Computed values

formula	symmetry	functional	result
hexagonal P3 Ta2	#187	r2SCAN+SOC	D(E) averaged from about 0.2 eV below to about 0.2 eV above E_F 0.600 states/eV per atom
trigonal nickel gallium oxide	#164	r2SCAN+rVV10	D(E) averaged from about 0.2 eV below to about 0.2 eV above E_F 0.052 states/eV per atom; spin polarization around the Fermi energy 88.67 %; modulus of rigidity (Hill average) 52.75 GPa; Hill-averaged Young's modulus 137.8 GPa; elastic stiffness constant C11 282.5 GPa; elastic stiffness constant C12 131.7 GPa
trigonal Ag1 Pt1	#164	DFT (LDA)	D(E) averaged from about 0.2 eV below to about 0.2 eV above E_F 0.716 states/eV per atom; avg. Fermi velocity v_F 5.155 10⁵ m/s
tetragonal Nb1 Ni2 Ti3	#123	WC	D(E) averaged from about 0.2 eV below to about 0.2 eV above E_F 1.280 states/eV per atom